Simulation summary

am-InGaZnO4, O atom (bonded to 2 Ga and 1 Zn; 2.96 Å from the defect) at interstitial H (charge -1; as a hydroxyl; nearest metals Zn at 2.4 Å, Zn at 2.5 Å, Zn at 2.6 Å, In at 2.6 Å and Ga at 2.8 Å); r2SCAN (remark: not checked against measurements; a learned potential made the glass; it may ionize in a larger cell; metals trap two of the electrons, and in HSE06 such forms are almost never as stable as charge +1; without the cell's charged background, about 0.2 eV higher per unit of positive charge; with the core hole its sign may differ); ΔEB(O 1s, initial state) with respect to the pristine-film O average -0.49 eV; initial-state oxygen 1s core-electron binding energy minus that of the same atom without the defect 0.07 eV
amorphous oxide with a metal composition of In:Ga:Zn = 1:1:4, O atom (bonded to 3 Zn; 3.50 Å from the defect) at an O vacancy holding one H (charge -1; as H on metal; the missing O was bonded to 4 Zn; nearest metals Zn at 1.1 Å, Zn at 1.6 Å, Zn at 2.2 Å, Zn at 3.2 Å and Zn at 3.3 Å); r2SCAN (remark: not checked against measurements; a learned potential made the glass; metals trap two of the electrons, and in HSE06 such forms are almost never as stable as charge +1; includes a lasting rearrangement of the glass; without the cell's charged background, about 0.2 eV higher per unit of positive charge; with the core hole its sign may differ); ΔEB(O 1s, initial state) with respect to the pristine-film O average -0.54 eV; initial-state oxygen 1s core-electron binding energy minus that of the same atom without the defect -0.03 eV
amorphous oxide with a metal composition of In:Ga:Zn = 3:1:2, O atom (neighbours Ga at 1.87 Å (which has 4 O), In at 2.17 Å (5 O), In at 2.21 Å (6 O); 2.96 Å from the defect) at an O vacancy (charge 0; the missing O was bonded to 1 In, 1 Ga and 2 Zn; nearest metals Ga at 1.7 Å, Zn at 1.8 Å, Zn at 1.9 Å, In at 2.6 Å and Ga at 3.3 Å); r2SCAN (remark: not checked against measurements; a learned potential made the glass; with the core hole its sign may differ); ΔEB(O 1s, initial state) with respect to the pristine-film O average 0.25 eV; initial-state oxygen 1s core-electron binding energy minus that of the same atom without the defect 0.40 eV
amorphous Ga-Zn-O with Ga:Zn = 1:2, O atom (bonded to 3 Ga; 3.37 Å from the defect) at an O vacancy holding two H (charge +2; as one H on metal and a hydroxyl; the missing O was bonded to 1 Ga and 3 Zn; nearest metals Ga at 1.9 Å, Zn at 1.9 Å, Zn at 2.1 Å, Zn at 2.8 Å and Zn at 3.3 Å); r2SCAN (remark: not checked against measurements; a learned potential made the glass; without the cell's charged background, about 0.2 eV higher per unit of positive charge; with the core hole its sign may differ); ΔEB(O 1s, initial state) with respect to the pristine-film O average -0.05 eV; initial-state oxygen 1s core-electron binding energy minus that of the same atom without the defect -0.14 eV